First-principles data

Calculations on the reaction AlH2(N(CH3)3)* → AlH(N(CH3)3)* + H* on Al/Cu-terminated θ-CuAl2(101) with harmonic transition-state theory on r2SCAN+rVV10//rev-vdW-DF2 (remark: the same calculation in rev-vdW-DF2 missed its lab check on barriers) yield a 200 °C forward rate constant, log10(k/s⁻¹) of 12.4, a 300 °C forward rate constant, log10(k/s⁻¹) of 12.6, a 400 °C forward rate constant, log10(k/s⁻¹) of 12.7 and a log10 of the site-normalized backward rate constant in s⁻¹ at unit coverages, 300 °C of 9.1. Calculations on one Na atom on a suspended 1H-MoS2 monolayer having a single upper-face S vacancy, with 6% biaxial tensile strain with HSE06+rVV10 on r2SCAN+rVV10 geometries (remark: not checked against measurements) yield a crossing barrier from the upper face to the lower face, with the landed adatom as initial state of 2.54 eV and a crossing barrier from the lower face to the upper face, with the landed adatom as initial state of 2.72 eV. With r2SCAN+rVV10, we obtain for a single W adatom on Mo(110) with Pd in a quarter of its top layer (remark: the added element's arrangement is assumed) a shortest distance to an Mo atom at the most stable adsorption site of 2.35 Å, a zad − z_top(clean) at the lowest-energy site of 1.68 Å, a Bader charge at the most stable site of -0.05 e and a magnitude of the adatom's Hirshfeld magnetic moment (spin only) at the lowest-energy site of 0.00 Bohr magnetons. Calculations on GaAs (110) surface, bare before adsorption, with 0.7 × 10¹⁴ O atoms/cm² adsorbed (1.35 nm² surface cell) with rev-vdW-DF2//r2SCAN+rVV10 (remark: a rebuilt layer, which a real surface needn't reach; r2SCAN+rVV10 missed its lab check on level shifts) yield a vacuum-level shift ΔE_vac from the unmodified surface, with the slab-interior potential as reference of -0.03 eV. Calculations on the band of the bend of OH bonded to Si (mixed with the Si-O stretch of OH bonded to Si; motion of the slab's own bonds; 2 modes per cell) at the reacting site before the step O-H* + SiMe2(NMe2)2 → O-SiMe2(NMe2)* + HNMe2 on α-cristobalite SiO2(101) with 4.9 single silanols per nm² (1.6 nm² cell) with r2SCAN+rVV10 (remark: not checked against measurements) yield an infrared intensity per cell for polarization perpendicular to the surface of 7.5 km/mol. Calculations on Ir-site Zn at the [1-10] symmetric tilt Σ3 (111) grain boundary in CsCl-type IrAl (solute coverage of one atom per 0.62 nm²) with DFT (PBEsol) (remark: not checked against measurements; the fracture surfaces are metastable) yield a ΔW_sep per solute atom (Rice-Wang), solute at the most stable site of either fracture surface, negative for embrittlement of -1.73 eV. With DFT (PBEsol), we obtain for adsorbed atomic N on the (111) surface of Co [Fm-3m] (unreconstructed, with the B step (close-packed, with a triangular microfacet), on the vicinal (332) surface with terraces 11.3 Å wide, one N per 7.3 Å of step, with N at the step, bonded to 1 Co of the terrace, 1 Co of the step's edge and 2 Co of the step's foot) (remark: not checked against measurements) a ΔE vs. lowest-energy terrace site of -0.11 eV. Calculations on the reaction N2H4* → 2 NH2* on Ru(10-15) precovered with 1.8 (EtCp) per nm² (1.69 nm² cell) with r2SCAN+rVV10//rev-vdW-DF2 (remark: the same calculation in rev-vdW-DF2 missed its lab check on clean surfaces' barriers; any barrier to entering the layer is left out) yield a transition-state energy referenced to the vapor-phase reactant of -1.35 eV. With r2SCAN meta-GGA, we obtain for Hf_In-Va_Ga in IGZO (InGaZnO4) [#10] (ordered-cation cell, In site, coordination number 6 (O), d_avg = 2.19 Å, M = 3 μB (q = +3), M = 2 μB (q = +2)) (remark: the same atoms are lower as another defect; the spin is unsure; one charge would lose its carrier to a band; one vibration describes it poorly; from an extrapolated curve; such values missed their lab check) a HR factor, q = +2, starting at the q = +3 geometry of 19. With r2SCAN+rVV10, we obtain for Rh on Pt's site beside a vacancy of Se in free-standing monolayer 1T-PtSe2 (remark: depends on the cell's size; not checked against measurements) an association energy (isolated defects minus complex) for neutral defects of 0.51 eV. With LAK on r2SCAN geometries, we obtain for InN (P63mc) at a doping level of 2.0×10²¹ cm⁻³ (6.25% substitution of N by Te) (neutral dopants in a periodic supercell, undoped r2SCAN lattice parameters, without SOC) (remark: the same calculation in HSE06 missed its lab check) a Moss–Burstein shift from rigid-band filling of the pure host to the same electron concentration of 2.276 eV, an optical effective mass m*_opt from rigidly filling the undoped host's conduction band with as many electrons of 0.556 m_0 and a ħω_p (unscreened, undoped host in the RBA, equal electron density) of 2.23 eV. With r2SCAN ΔSCF on r2SCAN+rVV10 geometries, we obtain for a Cl atom (bonded to Al, and to Hf of the surface) of intact adsorbed AlMe2Cl on surface-fluorinated (-111)-oriented monoclinic HfO2 (fluorine areal density 18.3 nm⁻²) (surface concentration Γ = 0.76 nm⁻²) (remark: its lab check passed, but had no case like this; the surface is metastable, as it has a lower form; a bond of the surface opens) a Cl 2p3/2 BE (vs. E_vac of the adsorbate-free surface, one-point calibration to experiment) of 205.27 eV. With ωB97M-V with measured sublimation enthalpies and rev-vdW-DF2's formation energy of the solid, we obtain for the reaction Ti(CH3)2Cp2(g) + 6 SiH2I2(g) → TiSi2(s) + 6 C2H4(g) + 4 SiI2(g) + 4 HI(g) (remark: this method missed its lab check) an enthalpy of reaction at 298 K of 8.43 eV. With BEEF-vdW on rev-vdW-DF2 geometries, we obtain for an ordered monolayer of the thiol C11H25NS (R-SH → RS* + H*, R = 11-aminoundecyl, H* on a surface anion) on bare anatase TiO2(101) (2.58 molecules per nm², 1 per cell) (remark: not checked against measurements; protons moved, so the layer isn't quite the equation's product) a grafting energy per molecule from the vapour onto the ungrafted surface (favourable when negative) of -1.33 eV. With B3LYP-D4/C-PCM, we obtain for the first intermediate in the aqueous cleavage of the Ti-O bond of Ti(OH)3-OSi(OH)3 (a cluster model of a silicate of Ti) by H2O2 (keeping its O-O bond) (3 further explicit waters, etchant at 1 mol/L, a path on which the metal first binds the new group; at this point: with the bond whole and a new group other than water on the metal) an internuclear distance of the scissile Ti–O bond to the leaving group of 1.811 Å. Calculations on Br-substituted tetragonal MoSi2(110) (one Mo site, 2.3 Å below the Mo/Si-terminated surface) (Br moves off-site on relaxation) with rev-vdW-DF2 (remark: a host atom moved far off its site; metastable, as a structure with a displaced host atom lies over 1 eV lower) yield a height of the bromine atom over the uppermost atoms of the pristine surface of -0.77 Å, a deviation of the bromine atom from the regular lattice position of 1.53 Å, a shortest d(Br–Mo) of 2.51 Å, a shortest d(Br–Si) of 2.69 Å, a Bader effective charge of Br of -0.50 e and a maximum atomic displacement d_max in the host of 1.41 Å. With r2SCAN meta-GGA, we obtain for boron trapped by the aluminum vacancy in Ti2AlN (titanium aluminum nitride) [#194] (B coordinated by 6 Al and 6 Ti) a nearest B–Al separation of 2.62 Å, a nearest B–Ti separation of 2.64 Å and an off-center displacement of B from the vacancy at the nearest ideal Al site of 0.40 Å. With harmonic transition-state theory on RPBE//rev-vdW-DF2, we obtain for the reaction HCOOH* → HCO* + OH* on Ir(111) precovered with 1.9 (MeCp) per nm² (1.61 nm² cell) (remark: any barrier to entering the layer is left out) a log10 γ (reaction probability per gas-phase collision with the surface, no blocking by the layer, 300 °C) of -12.5. Calculations on gaseous La(SiH3)Cl2 (name: dichloro(silyl)lanthanum) with binary-encounter-Bethe (BEB) theory on G0W0 levels//ωB97X-D3(BJ) (remark: not checked against measurements) yield a Maxwell-averaged electron ionisation rate coefficient ⟨σv⟩ at Te = 2 eV of 8.2e-16 m³/s, a Maxwell-averaged electron ionisation rate coefficient ⟨σv⟩ at Te = 3 eV of 5.9e-15 m³/s, a Maxwell-averaged electron ionisation rate coefficient ⟨σv⟩ at Te = 5 eV of 3.4e-14 m³/s and a Maxwell-averaged electron ionisation rate coefficient ⟨σv⟩ at Te = 10 eV of 1.5e-13 m³/s. Calculations on an In atom (bonded to 4 O; 3.77 Å from the defect) at an O vacancy (charge 0; the missing O was bonded to 3 In; nearest metals In at 1.8 Å, In at 2.0 Å, In at 2.6 Å, In at 3.5 Å and In at 3.8 Å) in a-In2O3 with r2SCAN meta-GGA (remark: not checked against measurements; a learned potential made the glass; the structure isn't a minimum in HSE06; with the core hole its sign may differ) yield an initial-state In 1s core-level binding energy shift relative to the In average in the defect-free film of -0.03 eV and an initial-state contribution to the In 1s binding energy shift, referenced to the same atom with no defect present of 0.15 eV. Calculations on the sublimation 1/2 Li2(C11H26N3)2(s) → LiC11H26N3(g) (C11H26N3 has SMILES CN(C)CCN(C)CC[N-]C(C)(C)C) (molecular crystal, space group P21/c, 4 formula units per primitive cell, an ordered model of a disordered crystal) with PBE0-D4//rev-vdW-DF2 (remark: the same calculation in rev-vdW-DF2 missed its lab check on differences between like compounds) yield an electronic energy change on sublimation (no vibrational terms) of 124.5 kJ/mol and a latent heat of sublimation at 298 K, estimated by subtracting 2RT from the static energy of 119.5 kJ/mol. Calculations on an O atom (bonded to 4 In; 3.02 Å from the defect) at interstitial H (charge -1; as a hydroxyl; nearest metals Zn at 2.4 Å, In at 2.6 Å, In at 2.6 Å, In at 2.7 Å and In at 2.9 Å) in amorphous ternary oxide containing indium and zinc in a mole ratio of 5 to 1 with LAK on r2SCAN geometries (remark: such values missed their lab check; a learned potential made the glass; metals trap two of the electrons, and in HSE06 such forms are almost never as stable as charge +1; includes a lasting rearrangement of the glass) yield an oxygen-17 quadrupolar coupling C_Q of 2.43 MHz. Calculations on a Ge atom (bonded to 3 Ge at 2.46 to 2.52 Å; 0.0 Å from the defect's centre; 0.6 Å into the Ge from the interface) at a Ge dangling bond (backed by three Ge) (charge -1; 0.6 Å into the Ge from the interface) in a stack of Ge(001) with an overlayer of GeO2 with PBEsol ΔSCF on HSE06 geometries (remark: atoms' shifts narrowly missed their lab check; one small model of the interface) yield a germanium 2p core-electron binding energy relative to its average inside the Ge with the defect absent of -0.93 eV, an initial-state term of the Ge 2p XPS chemical shift, measured from the mean peak position within the Ge layer of the defect-free model of -0.97 eV and a final-state contribution to the Ge 2p core-level shift relative to the mean line inside defect-free Ge of 0.04 eV. With HSE06 ΔSCF on r2SCAN+rVV10 geometries, we obtain for a C atom (bonded to 3 F and C; one of 2 alike) of intact adsorbed hexafluoroacetylacetone (enol) on bare (110) face of InP (surface concentration Γ = 0.68 nm⁻²) (remark: its lab check passed, but had no case like this; less sure, as electrons probably drifted into a level that the hole pulls down) a C 1s BE (vs. E_vac of the adsorbate-free surface, one-point calibration to experiment) of 296.89 eV. With PW6B95-D3(BJ)//ωB97X-D3(BJ), we obtain for the reactant complex of the gas-phase protolysis Zr(N(CH3)2)4 + N2H4 → Zr(N(CH3)2)3(NH2NH) + HN(CH3)2 (singlet) (remark: not checked against measurements) an enthalpy at 298 K with respect to the infinitely separated reactants of -49.8 kJ/mol. With rev-vdW-DF2, we obtain for the reaction Ru(chd)(CO)3* → Ru(CO)3* + chd* on Al-terminated RuAl(100) precovered with 6.2 CH3 per nm² (1.61 nm² cell, chd: 1,3-cyclohexadiene) (remark: DFT didn't follow the whole path) a d(Ru–C) at the transition state for the bond being cleaved of 2.96 Å, a magnitude of the imaginary frequency at the transition state in the rigid-slab approximation of 126 cm-1, a net Bader charge of the adsorbate at the transition state of -1.60 e and a ZPE correction to the forward barrier of -0.09 eV. Calculations on an ordered monolayer of the sulfonic acid C12H26O3S (R-SO3H → RSO3* + H*, R = dodecyl, H* on a surface anion) on bare rutile GeO2(110) (3.74 molecules per nm², 2 per cell) with r2SCAN+rVV10 on rev-vdW-DF2 geometries (remark: this kind of calculation missed its lab check; sensitive to the slab's thickness; such changes were mostly too negative) yield a surface-dipole contribution to the work function change on coating (vacuum-level step, no band bending) of -2.01 eV. With LAK ΔSCF on r2SCAN geometries, we obtain for an In atom (with a share of the trapped electrons; neighbours O at 2.13, 2.24, 2.25, 2.26 and 2.31 Å; nearest metal In at 2.89 Å; 2.47 Å from the defect) at an O vacancy holding one H (charge -1; as H on metal; the missing O was bonded to 4 In; nearest metals In at 2.1 Å, In at 2.1 Å, In at 2.5 Å, In at 2.6 Å and In at 2.8 Å) in In-Ga-Zn oxide (amorphous, 3:1:1 metal atomic ratio) (remark: not checked against measurements; a learned potential made the glass; it may ionize in a larger cell; metals trap two of the electrons, and in HSE06 such forms are almost never as stable as charge +1; without the cell's charged background, about 0.2 eV higher per unit of positive charge) a core-electron binding energy shift ΔCEBE of In 3d from the In mean in the defect-free film of -0.44 eV. Calculations on a Tc_Zr center in monoclinic zirconium oxide [#14] (total magnetization (μB): 1 for q = -2, 2 for q = -3) with r2SCAN meta-GGA (remark: the spin is unsure; a lower electronic state was found; one charge is never the lowest (negative U); one vibration describes it poorly; one charge would lose its carrier to a band; from an extrapolated curve; such values missed their lab check) yield a HR factor, q = -3, starting at the q = -2 geometry of 70. With r2SCAN molecular dynamics, we obtain for the N knock-on in gallium(III) nitride (GaN) [#186] (wurtzite phase, primary knock-on atom with 4 Ga nearest neighbors, 192-atom simulation cell, T = 0 K, initial velocity along [-0.79 -0.21 1 -0.34], 40° from the vector to a nearest neighbor, aimed 1.2 Å wide of the Ga atom 1.5 Å ahead, one 42.8 eV recoil event) a kinetic energy of the primary knock-on atom at 2.32 fs of 39.53 eV, a kinetic energy of the primary knock-on atom at 3.73 fs of 34.71 eV, a kinetic energy of the primary knock-on atom at 5.2 fs of 30.64 eV, a kinetic energy of the primary knock-on atom at 7.88 fs of 29.74 eV, a kinetic energy of the primary knock-on atom at 11.75 fs of 25.25 eV and a kinetic energy of the primary knock-on atom at 17.07 fs of 12.49 eV. Calculations on an O atom (bonded to 3 In and 1 Zn; to 4 In without the defect; 2.86 Å from the defect) at interstitial H (charge +1; as a hydroxyl; nearest metals Zn at 2.3 Å, In at 2.7 Å, Zn at 2.8 Å, In at 2.9 Å and Zn at 3.0 Å) in amorphous ternary oxide containing indium and zinc in a mole ratio of 1 to 2 with LAK on r2SCAN geometries (remark: such values missed their lab check; a learned potential made the glass; includes a lasting rearrangement of the glass) yield an oxygen-17 quadrupolar coupling C_Q of 2.64 MHz. Calculations on a freestanding (-111)-oriented monoclinic ZrO2 (P21/c) thin film with a thickness of 6 cation layers (bare slab, 2 In_Zr + 1 V_O per 44 Å² cell, In in the 2nd cation layer) with one-shot HSE06 on r2SCAN+rVV10 orbitals and geometries (remark: not checked against measurements; includes a move of the O vacancy to the surface) yield a dopant solution energy per In atom, bixbyite In2O3 consumed and monoclinic ZrO2 released of 0.709 eV per In.